Formula, Symmetry, System, Functional, Remark, Result
"freestanding Hf0.5Zr0.5O2 membrane with (110) faces and 2 cation layers, derived from the centrosymmetric Pbcn polymorph", -, "indices defined for lattice constants 5.0, 5.7, 5.2 Å, hafnium and zirconium occupying alternate planes, nothing adsorbed", HSE06 on r²SCAN+rVV10 geometries, "not checked against measurements; the film left that phase as it relaxed, and what it became depends on the search", slab energy in excess of the bulk crystal divided by the total area of both surfaces 1.320 J m⁻²; relative energy ΔE referenced to monoclinic P21/c bulk 893.6 meV per cation; absolute electrostatic potential energy difference between the vacuum regions on either side of the slab 0.00 eV
amorphous Ga-Zn-O with Ga:Zn = 1:1, -, "O atom (bonded to 2 Ga and 1 Zn; 2.75 Å from the defect) at an O vacancy holding one H (charge +1; as H on metal; the missing O was bonded to 2 Ga and 2 Zn; nearest metals Ga at 1.8 Å, Zn at 2.0 Å, Ga at 2.5 Å, Zn at 2.7 Å and Zn at 2.9 Å)", r²SCAN, such values missed their lab check; a learned potential made the glass, ¹⁷O quadrupolar coupling constant C_Q -3.83 MHz; ηQ 0.88
amorphous Ga2O3, -, "Ga atom (bonded to 5 O; 3.81 Å from the defect) at an O vacancy holding one H (charge -1; as H on metal; the missing O was bonded to 3 Ga; nearest metals Ga at 1.7 Å, Ga at 1.9 Å, Ga at 2.3 Å, Ga at 3.4 Å and Ga at 3.6 Å)", r²SCAN, "such values missed their lab check; a learned potential made the glass; metals trap two of the electrons, and in HSE06 such forms are almost never as stable as charge +1", ⁷¹Ga quadrupolar coupling constant C_Q 12.4 MHz; ηQ 0.74
gaseous CoC4O4 in the saturated vapor over solid Co2(CO)8, -, "molecular crystal, space group P21/m, 4 formula units per primitive cell", rev-vdW-DF2, "this method missed its lab check on differences between like compounds; melting and decomposition are ignored; this method overstates metal-organics' vapor pressures, on average over tenfold; this functional's sublimation energies depend on the pseudopotentials", equilibrium mole fraction at the temperature corresponding to a vapor pressure of 1 mmHg 8.6e-10
(2×1)-reconstructed silicon (100) surface with one chlorine atom bonded to each dimer atom, -, "one impact of a neutral 50 eV Ar atom, incident at 55° from the normal, on a line that passes 1.76 Å from Cl 1.9 Å above the top and 0.50 Å from Cl 1.9 Å above the top, slab at 0 K", r²SCAN molecular dynamics, "not checked against measurements; one trajectory, not a mean", "final translational energy E_f of scattered Ar 7.57 eV; E_f/Ei of the scattered Ar 15.1 %; polar emission angle of reflected argon, measured from the target normal 48 °; angular deflection of the scattered argon from its initial direction 79 °"
gas-phase dissociative electron attachment e⁻ + Ti(OMe)3(SMe) → Ti(OMe)3⁻ + SMe, -, -, B2GP-PLYP-D3(BJ)//ωB97X-D3(BJ), not checked against measurements, "Eth (thermochemical, 0 K) 3.07 eV"
unsupported 8-cation-layer HfO2 (210) slab cleaved from the antipolar Pbca phase, -, "indexed with a = 10.0 Å, b = 5.2 Å, c = 5.0 Å, no adsorbates", LDA on r²SCAN+rVV10 geometries, not checked against measurements, E_surf (mean of both faces) 1.86 J m⁻²; relative energy ΔE referenced to monoclinic P21/c bulk 556.6 meV per cation; energy of the parent bulk crystal relative to the bulk monoclinic (P21/c) phase 28.9 meV per cation; absolute electrostatic potential energy difference between the vacuum regions on either side of the slab 0.00 eV
reaction Ta((CH3)3CN)(N(CH3)2)3* → Ta((CH3)3CN)(CH3NCH2)(N(CH3)2)2* + H* on Si-terminated TaSi2(10-12), -, -, harmonic transition-state theory on RPBE//rev-vdW-DF2, -, "log10(k_rev/s⁻¹) at 300 °C, per site at unit coverages -1.6; reactive sticking coefficient at 300 °C (log10) -25.6"
gas-phase reaction ZrF3(OH) → ZrF2(OH) + F, -, -, a collision-limit estimate on ωB97M(2)//PBE0-D3(BJ), not checked against measurements, log₁₀ of the upper-bound high-pressure-limit rate coefficient in s⁻¹ at 200 °C -54.1; log₁₀ of the upper-bound high-pressure-limit rate coefficient in s⁻¹ at 300 °C -41.7; log₁₀ of the upper-bound high-pressure-limit rate coefficient in s⁻¹ at 400 °C -33.0
unsupported (10-10) nanosheet of 6 cation layers taken from the wurtzite polymorph of ZnO (P6_3mc), -, "double-sided adsorption, 2 HCl per side per (2×1) cell of 34 Å²", PBEsol on r²SCAN+rVV10 geometries, not checked against measurements, "E_surf (mean of both faces, relative to the crystal and free HCl at 0 K) -0.67 J m⁻²; 0 K formation energy E_form relative to wurtzite bulk (P63mc) and HCl(g) -116.5 meV per cation; average adsorption energy E_ads per HCl molecule, referenced to the clean slab (negative if favourable) -1.747 eV"
GeO2 on Ge(111), -, Ge atom (bonded to 4 Ge at 2.39 to 2.43 Å; 2.0 Å into the Ge from the interface) in a stack, r²SCAN ΔSCF on HSE06 geometries, atoms' shifts narrowly missed their lab check; one small model of the interface, "Ge 2p core-electron binding energy shift (ΔCEBE), with the average inside the germanium set to zero -0.27 eV"
gaseous SiF2Cl2, -, name: dichlorodifluorosilane, ωB97M-V//ωB97X-D3(BJ), -, ΔE for cation relaxation from the neutral equilibrium structure -0.58 eV
"AlMeCl2 adsorbed on TiN(111), with a full layer of NH in the places of the next N", -, "molecular adsorption, coverage 1.08 nm⁻²", r²SCAN+rVV10, an idealized termination, "Bader net charge on the adsorbed molecule or its fragments 0.02 e; adsorbate-induced work-function shift, Δφ 2.15 eV"
H2PO4⁻-assisted hydrolysis of the Si–O bond in Si(OSiH3)F2-OSiH3 (SiO2 cluster model) in aqueous solution, -, "with 3 extra explicit water molecules and 1 M etchant, via an associative route", ωB97M-V/SMD//B3LYP-D4, this method missed its lab check, "electronic energy of the pre-reaction complex with respect to the separated reactants -35.2 kJ/mol; electronic energy ΔE of the first TS (formation of the silicon-oxygen bond) with the isolated reactants as zero -24.9 kJ/mol; electronic energy of formation of the first intermediate (adduct) from the isolated reactants -43.7 kJ/mol; electronic energy of TS2 (H transfer) relative to the separated reactants -43.4 kJ/mol; E_elec rel. to isolated reactants (2nd intermediate, adduct) -55.2 kJ/mol; electronic energy of the third transition state (hydrogen transfer) with respect to the separated reactants -29.3 kJ/mol"
gas-phase dissociation GaMe(NiPr2)⁺ → Ga(NiPr2) + CH3⁺, -, -, ωB97M-V//ωB97X-D3(BJ), not checked against measurements, dissociation energy at 0 K 5.32 eV
the reactant complex of the gas-phase reaction HfCl4 + Si(OH)(NH2)3 → Hf(OSi(NH2)3)Cl3 + HCl, -, singlet; second reactant: a molecular model of a silanol on nitride; surface modeled: silicon nitride, r²SCAN-D4//ωB97X-D3(BJ), not checked against measurements, "H(298 K) − ΣH(free reactants, 298 K) -126.3 kJ/mol"
the product complex of the gas-phase ligand exchange Ni(CH2CHCH2)2 + SiH2Cl2 → Ni(CH2CHCH2)Cl + SiH2ClCH2CHCH2, -, singlet, PBE0-D3(BJ)//ωB97X-D3(BJ), not checked against measurements, "H(298 K) − ΣH(free reactants, 298 K) -33.4 kJ/mol"
"loss of one H atom from adsorbed SiH3Br to the surface, forming SiH2Br* and H*, on Si-terminated MoSi2(112) in the tetragonal phase", -, -, optB88-vdW//rev-vdW-DF2, not checked against measurements, energy of reaction with all species adsorbed separately -1.09 eV
"SiOCH, modeled as methylated amorphous SiO2 with 2.8 Si-CH3 and 1.4 OH per nm²", -, "reaction O-H* + AlCl3 → O-AlCl2* + HCl at a full inhibitor layer of (dimethylamino)trimethylsilane (bound by SiMe3(NMe2) + H* → SiC3H9* + C2H7N; 0.7 per nm²), surface cell area 1.45 nm²", r²SCAN+rVV10, not checked against measurements; one patch of a glass that a learned potential made; the slab may have a lower form, energy of the separated products relative to the separated reactants 0.56 eV
2H-WSe2, -, point defect Ir_W, r²SCAN+rVV10, the spin is unsure, "number of unpaired electrons in the +1 charge state 0.0; number of unpaired electrons in the 0 charge state 1; number of unpaired electrons in the -1 charge state 0.0; on-site magnetic moment of Ir in the 0 charge state, integrated over the PAW sphere 0.16 μ_B"
4H-SiC, P6_3mc, "interstitial chlorine diffusion, path: the lowest for long-range travel within one plane, charge +1", r²SCAN, a rival form or path lies close; not checked against measurements, "activation energy for migration under hydrostatic strain, volume change -1.5% 2.026 eV; activation energy for migration under hydrostatic strain, volume change +1.5% 1.933 eV; migration energy at -2% biaxial strain in the (001) plane 2.628 eV; migration energy at +2% biaxial strain in the (001) plane 1.303 eV; minimum hopping barrier among orientations at ε = -1% under uniaxial stress σ ∥ [100] 2.011 eV; minimum hopping barrier among orientations at ε = +1% under uniaxial stress σ ∥ [100] 1.795 eV"
"two-step (AB) thermal ALD of Ru on single-crystal Ru(0001), A = RuH2(PF3)4, B = CH3OH", -, "doses: 10 Pa for 2 s then 100 Pa for 10 s, with 5 s purges", a mean-field microkinetic model on optB88-vdW//rev-vdW-DF2 (worse than guessing on published processes), "this model missed its lab check; unlimited, CVD-like growth from an endless supply of gas", net Ru GPC at 300 °C 0.23 atoms/nm²
ordered Ge0.25Si0.75, P-4m2, "point defect Er_Si, ordered alloy, Wyckoff position 2g with 2 Si and 2 Ge neighbors at an average distance of 2.38 Å", DD-RSH-CAM, -, "nearest-neighbour distance dNN of Er (neighbour: Ge), charge +1 2.69 Å; Er off-site displacement, q = +1 0.93 Å; nearest-neighbour distance dNN of Er (neighbour: Si), charge 0 2.64 Å; Er off-site displacement, q = 0 1.45 Å; nearest-neighbour distance dNN of Er (neighbour: Si), charge -1 2.80 Å; Er off-site displacement, q = -1 0.93 Å"
bare Co(0001) surface, -, "reaction HfCl4 → HfCl3* + Cl* at a full inhibitor layer of acetylacetone (enol) (bound by Hacac → C5H7O2* + ½ H2; 2.7 per nm²), surface cell area 1.47 nm²", optB88-vdW//r²SCAN+rVV10, "not checked against measurements; from a constrained structure, not a true saddle; the inhibitors move aside, over an unknown barrier; the top may be a constrained point on the way into the layer", "saddle-point energy relative to the isolated reactants -0.47 eV; transition-state energy relative to the adsorbed state 0.03 eV; ΔETS = ETS(with inhibitor) − ETS(without inhibitor), best site on each surface 1.28 eV"
Cu(hfac)(vtms) adsorbed on Al-terminated θ-CuAl2(001) precovered with 15.9 Al per nm², -, "1.83 nm² cell, hfac: hexafluoroacetylacetonate, vtms: vinyltrimethylsilane, SiC5H12", rev-vdW-DF2, the surface itself rearranges; a bond is so stretched that an adsorbate may be little more than its pieces; an adsorbed state may be short-lived; it may split as it lands, longest O–C bond in the adsorbed species 1.43 Å; longest C–F bond in the adsorbed species 1.37 Å
alpha-Al2O3, R-3c, "point defect C_O, lowest-energy configuration for each charge state", r²SCAN, the supercell may bias an open shell's anisotropy; not checked against measurements, "biaxial strain coefficient of the formation energy ((001) plane, tensile strain positive) in charge state -1, Fermi energy at the valence-band maximum -259 meV/%; strain sensitivity of the defect formation energy under [100] uniaxial tensile stress, signed minimum over orientations (q = -1, Fermi level at VBM) -109 meV/%; maximum strain derivative of the defect formation energy over orientations, uniaxial tension along [100], charge state -1, Fermi level at the VBM -82 meV/%"
Ge–H bond scission by OH⁻(aq) in the GeH2(GeH3)-H cluster model of germanium, -, "3 additional explicit water molecules, 1 M etchant, direct pathway without adduct formation", DLPNO-CCSD(T)/CBS//B3LYP-D4 plus ωB97M-V/SMD solvation, this method missed its lab check, "reactant-complex free energy at 25 °C, referenced to the free reactants 30.4 kJ/mol; free energy at 25 °C of the bond-cleaved intermediate with a new group on the centre, relative to the isolated reactants 123.2 kJ/mol; G(TS2) − G(separated reactants) for H transfer at 25 °C 128.9 kJ/mol; product-complex free energy at 25 °C, referenced to the free reactants 15.7 kJ/mol"
SiCl2OC(CH3)(CHC(CH3)(O))* → SiClOC(CH3)(CHC(CH3)(O))* + Cl* on the Si-terminated PtSi(011) surface (b < a < c), -, -, RPBE//rev-vdW-DF2, not checked against measurements, energy of reaction with all species adsorbed separately -0.32 eV
the gas-phase reaction MoOCl4 + SiH(OSiH3)3 → MoO(Si(OSiH3)3)Cl3 + HCl, -, second reactant: a molecular model of a hydride; surface modeled: silica, transition-state theory with Eckart tunneling on ωB97M-V//ωB97X-D3(BJ) (ωB97X-V for some structures), not checked against measurements, log10 of the reaction efficiency k/k_coll at 100 °C in the high-pressure limit -20.3; log10 of the reaction efficiency k/k_coll at 200 °C in the high-pressure limit -17.2; log10 of the reaction efficiency k/k_coll at 300 °C in the high-pressure limit -15.2; log10 of the reaction efficiency k/k_coll at 400 °C in the high-pressure limit -13.7
amorphous 3:1:2 indium-gallium-zinc oxide, -, "O atom (neighbours Ga at 1.89 Å (which has 4 O), Ga at 1.90 Å (3 O), Zn at 2.05 Å (4 O), Zn at 2.37 Å (4 O); 2.36 Å from the defect) at an O vacancy (charge 0; the missing O was bonded to 1 In, 1 Ga and 2 Zn; nearest metals Ga at 1.7 Å, In at 1.9 Å, Zn at 2.4 Å, Zn at 2.9 Å and Zn at 2.9 Å)", r²SCAN with half a core hole, such values missed their lab check; a learned potential made the glass; includes a lasting rearrangement of the glass, O K-edge NEXAFS onset shift referenced to the same atom without the defect -0.10 eV; centre-of-gravity shift of the O K-edge absorption spectrum with respect to the same atom in the defect-free cell -0.37 eV
gas-phase dissociative electron attachment e⁻ + Mg(NHMe)2 → Mg(NHMe) + NHMe⁻, -, -, B2GP-PLYP-D3(BJ)//ωB97X-D3(BJ), not checked against measurements, "Eth (thermochemical, 0 K) 2.77 eV"
a free-standing (111) film of 5 cation layers cut from monoclinic (P21/c) ZrO2, -, with 2 × (O replaced by 2 F) on each face per 49 Å² cell, r²SCAN+rVV10, not checked against measurements, "effective coordination number (ECN) in cation layer 1 from the surface, top and bottom averaged 6.0; effective coordination number (ECN) in cation layer 2 from the surface, top and bottom averaged 6.6; effective coordination number (ECN) in cation layer 3 from the surface, top and bottom averaged 6.8"